First-principles data

At the PBE0-D3(BJ) level, the gas-phase reaction IrBr3 + NH3 → IrBr2(NH2) + HBr (remark: a ground state's spin is unsure) shows an absolute value of the TS imaginary frequency of 502 cm⁻¹, an interatomic distance between nitrogen and hydrogen in the transition state, for the bond that breaks of 1.901 angstrom, an interatomic distance between iridium and bromine in the transition state, for the bond that breaks of 2.543 angstrom, a forming Br-H bond length in the transition state of 1.479 angstrom and a forming Ir-N bond length in the transition state of 1.951 angstrom.